Computed values

Q: What does r2SCAN give for UTeF (P-6m2)?
A: The mean Bader effective charge QB of U is 1.97 e, the mean Bader effective charge QB of Te is -1.13 e and the mean Bader effective charge QB of F is -0.84 e.